Calculations on the gas-phase ion-pair formation e⁻ + HfPh(OMe)3 → HfPh(OMe)2⁺ (rearranged) + OCH3⁻ + e⁻ with r2SCAN-D4//ωB97X-D3(BJ) (remark: not checked against measurements) yield a 0 K thermochemical limit for the reaction of 9.34 eV.
Calculations on the gas-phase dissociative electron attachment e⁻ + MoO(acac)2 → MoO(acac) + acac⁻ (acac: acetylacetonato) with B2GP-PLYP-D3(BJ)//ωB97X-D3(BJ) (remark: not checked against measurements; a ground state's spin is unsure) yield a 0 K thermochemical limit for the reaction of 1.70 eV.
With B2GP-PLYP-D3(BJ)//ωB97X-D3(BJ), we obtain for the gas-phase EI fragmentation SiHClI$_{2}$ + e⁻ → [SiClI$_{2}$]⁺ + H + 2e⁻ (remark: not checked against measurements) a 0 K thermochemical limit for the reaction of 10.87 eV.
With r2SCAN-D4//ωB97X-D3(BJ), we obtain for the gas-phase dissociative electron attachment e⁻ + HfCl2(NEt2) → HfCl(NEt2) + Cl⁻ (remark: not checked against measurements; the spin-orbit correction may lower a closed shell slightly too much) a 0 K thermochemical limit for the reaction of 1.90 eV.
With B2GP-PLYP-D3(BJ)//ωB97X-D3(BJ), we obtain for dissociative electron attachment to gas-phase MoHF$_{5}$ yielding MoHF$_{4}$⁻ + F (remark: not checked against measurements) a 0 K thermochemical limit for the reaction of 0.25 eV.
Calculations on the gas-phase dissociative electron attachment e⁻ + HfCl3(OPh) → HfCl2(OPh) + Cl⁻ with PBE0-D3(BJ)//ωB97X-D3(BJ) (remark: not checked against measurements) yield a 0 K thermochemical limit for the reaction of 1.71 eV.
Calculations on the gas-phase dissociative ionization e⁻ + IrMe(CO)4 → IrMe(CO)3⁺ + CO + 2 e⁻ with PBE0-D3(BJ)//ωB97X-D3(BJ) (remark: not checked against measurements) yield a 0 K thermochemical limit for the reaction of 9.51 eV.
With ωB97M-V//ωB97X-D3(BJ), we obtain for the gas-phase dissociative ionization e⁻ + SiBr2I2 → SiBr2I⁺ + I + 2 e⁻ (remark: not checked against measurements) a 0 K thermochemical limit for the reaction of 10.30 eV.
Calculations on the gas-phase dissociative ionization e⁻ + SbH2(SMe) → SbH(SMe)⁺ + H + 2 e⁻ with PBE0-D3(BJ)//ωB97X-D3(BJ) (remark: not checked against measurements) yield a 0 K thermochemical limit for the reaction of 9.99 eV.
With r2SCAN-D4//ωB97X-D3(BJ), we obtain for gas-phase PH$_{3}$⁺ formation via e⁻ + TiCl$_{4}$(PH$_{3}$) → TiCl$_{4}$ + PH$_{3}$⁺ + 2e⁻ (remark: not checked against measurements) a 0 K thermochemical limit for the reaction of 9.83 eV.
Calculations on the gas-phase dissociative electron attachment e⁻ + PH2(NH2) → PH(NH2)⁻ + H with B2GP-PLYP-D3(BJ)//ωB97X-D3(BJ) (remark: not checked against measurements) yield a 0 K thermochemical limit for the reaction of 2.63 eV.
Calculations on dissociative electron attachment to gas-phase AlHBr yielding AlBr⁻ + H with r2SCAN-D4//ωB97X-D3(BJ) (remark: not checked against measurements) yield a 0 K thermochemical limit for the reaction of 1.31 eV.
Calculations on the gas-phase EI fragmentation SnHF$_{2}$ + e⁻ → [SnF$_{2}$]⁺ + H + 2e⁻ with B2GP-PLYP-D3(BJ)//ωB97X-D3(BJ) (remark: not checked against measurements) yield a 0 K thermochemical limit for the reaction of 11.81 eV.
With r2SCAN-D4//ωB97X-D3(BJ), we obtain for the Mo(O)H + O⁻ channel of DEA to gaseous MoO$_{2}$H (remark: not checked against measurements) a 0 K thermochemical limit for the reaction of 5.19 eV.
Calculations on the WClBr$_{3}$ + Br⁻ channel of DEA to gaseous WClBr$_{4}$ with PBE0-D3(BJ)//ωB97X-D3(BJ) (remark: not checked against measurements) yield a 0 K thermochemical limit for the reaction of -1.15 eV.
Calculations on gas-phase Mo(CO)₃⁺ production via e⁻ + Mo(CO)₃(NH₃) → Mo(CO)₃⁺ + NH₃ + 2e⁻ with PBE0-D3(BJ)//ωB97X-D3(BJ) (remark: not checked against measurements) yield a 0 K thermochemical limit for the reaction of 9.37 eV.
With r2SCAN-D4//ωB97X-D3(BJ), we obtain for the gas-phase dissociative electron attachment e⁻ + ZrF3(NMe2) → ZrF2(NMe2)⁻ + F (remark: not checked against measurements) a 0 K thermochemical limit for the reaction of 6.17 eV.
With r2SCAN-D4//ωB97X-D3(BJ), we obtain for the gas-phase EI fragmentation SnH$_{3}$Cl + e⁻ → [SnH$_{2}$Cl]⁺ + H + 2e⁻ (remark: not checked against measurements) a 0 K thermochemical limit for the reaction of 10.96 eV.
Calculations on the gas-phase dissociative ionization e⁻ + CNMe → CH2NC + H⁺ + 2 e⁻ (parent molecule: methyl isocyanide) with PBE0-D3(BJ)//ωB97X-D3(BJ) yield a 0 K thermochemical limit for the reaction of 17.49 eV.
With r2SCAN-D4//ωB97X-D3(BJ), we obtain for the gas-phase dissociative ionization e⁻ + Sr(C5Me5) → Sr⁺ + C5Me5 + 2 e⁻ (remark: not checked against measurements) a 0 K thermochemical limit for the reaction of 8.19 eV.
Calculations on the gas-phase ion-pair formation e⁻ + AsMe2 → AsMe⁺ + CH3⁻ + e⁻ with CCSD(T)//ωB97X-D3(BJ) (remark: not checked against measurements) yield a 0 K thermochemical limit for the reaction of 11.04 eV.
With B2GP-PLYP-D3(BJ)//ωB97X-D3(BJ), we obtain for gas-phase OH⁺ formation via e⁻ + TeO$_{2}$(OH) → TeO$_{2}$ + OH⁺ + 2e⁻ (remark: not checked against measurements) a 0 K thermochemical limit for the reaction of 14.21 eV.
Calculations on the gas-phase dissociative ionization e⁻ + GeF2I2 → GeFI2 + F⁺ + 2 e⁻ with PBE0-D3(BJ)//ωB97X-D3(BJ) (remark: not checked against measurements) yield a 0 K thermochemical limit for the reaction of 22.19 eV.
Calculations on the gas-phase dissociative ionization e⁻ + SiCpH3 → SiCpH2⁺ + H + 2 e⁻ with PBE0-D3(BJ)//ωB97X-D3(BJ) (remark: not checked against measurements) yield a 0 K thermochemical limit for the reaction of 9.78 eV.